Crystal, Symmetry, Case, Theory, Remark, Result
L12 Pt3Ni, Pm-3m, -, DFT (LDA), -, density of states within about 0.2 eV of the Fermi energy 1.635 states/eV per atom; average v_F 3.024 10⁵ m/s; isotropic shear modulus μ (Hill approximation) 100.9 GPa; VRH Young's modulus 271.4 GPa; c11 388.6 GPa; c12 242.7 GPa
Ni2AgInSb, No. 156, -, WC, -, formation enthalpy -0.06 eV/atom
Co5Ni3Si2Ge2, Pmm2, -, DFT (PBE), -, density of states within about 0.4 eV of the Fermi energy 0.864 states/eV per atom; spin polarization near E_F -9.90 %; largest on-site spin moment 0.309 μ_B
In5PAs2Sb2, No. 8, -3.6% equibiaxial strain in (010), DFT (PBEsol), -, d_max from As to its first coordination shell 2.644 angstrom; out-of-plane strain normal to (010) 2.956 %
IrCoSi2, No. 4, +2.4% [001] uniaxial strain, DFT (PBEsol), -, calculated VBM–CBM gap 0.00 eV
KLiTa2O6, No. 146, -, MACE-MPA-0 (machine-learned potential), -, lowest zone-center optical phonon frequency (negative if imaginary) 48.60 1/cm
rhombohedral bismuth ferrite, -, +0.5% equibiaxial strain in (0001), DFT (PBE), doubtful, harmonic mean of the directional hole effective masses 3.400 m_e
Mo3ReS8, No. 25, +0.8% equibiaxial strain in (010), rev-vdW-DF2, -, density of states within about 0.4 eV of the Fermi energy 0.279 states/eV per atom; ΔE vs. the undeformed cell 1.447 meV atom⁻¹; avg. in-plane stress (+ = tension) 1.733 GPa
AgSbTi2O6, No. 146, -2.25% equibiaxial strain in (0001), LDA+U, doubtful: it relaxed to a cell whose proportions differ from the given one's by over 8%, effective mass of electrons 1.09 m_e
GaInN2, R-3m, -, PET-OMAD-S+D3(BJ) (machine-learned potential), -, average volume per atom 10.8 Å^3/atom
La4AgNiO8, No. 65, -, PBE+U, -, a 5.634 angstrom; unit cell dimension b 12.79 angstrom; c 5.670 angstrom
L12 TaIr3, Pm-3m, +1.5% biaxial strain in the (001) plane, DFT (PBEsol), -, lowest zone-center optical phonon frequency (negative if imaginary) 117.0 1/cm
YAl4N5, No. 166, -, DFT (PBE), doubtful: it includes the strain energy of another functional's geometry, formation enthalpy -1.15 eV/atom
NbMo, Pm-3m, -, PET-OMat-S (machine-learned potential), -, formation enthalpy -0.09 eV/atom
ordered Cd0.5Zn0.5O, No. 31, -, HSE06@PBE, -, calculated lowest direct band-gap energy E_dir 1.464 eV
ordered ZnS0.25Se0.75, No. 160, -, DFT (PBEsol), -, a 3.934 angstrom; c 38.57 angstrom; density 5.111 g/cc; mean nearest-neighbour distance 2.391 angstrom